Simulation summary

Calculations on RbAg2AuS2 [C2/m, monoclinic] with r2SCAN meta-GGA yield a shortest Rb–X distance (X in the first shell) of 3.569 Å and a longest Rb bond length in the first coordination shell of 4.167 Å.
Calculations on Rb2I2BrCl [Cm, monoclinic] with r2SCAN meta-GGA yield a shortest Rb–X distance (X in the first shell) of 3.344 Å and a longest Rb bond length in the first coordination shell of 3.871 Å.